According to OFR2, the (100) surface of Ge<sub>2</sub>Si<sub>2</sub>C (Imm2) (film thickness 7.1 Å) has a theoretical electronic band gap of 0.0 eV.
According to HISS, the (100) surface of HfGeSi<sub>2</sub>O<sub>8</sub> (Cmm2) (film thickness 9.2 Å) has a theoretical electronic band gap of 3.8 eV.
According to r²SCAN+SOC, the (001) surface of RhIr<sub>2</sub> (Immm) (film thickness 16.2 Å) has a theoretical electronic band gap of 0.0 eV.
According to HSEsol+SOC, the (110) surface of Y<sub>2</sub>CaSe<sub>4</sub> (Imma) (film thickness 8.7 Å) has a theoretical electronic band gap of 2.4 eV.